Computed values

When Sc2Pd2Sn(100) surface [P4/mbm] (7.5 Å slab) is calculated with DFT-PBEsol, the calculated band gap E_g is 0.0 eV.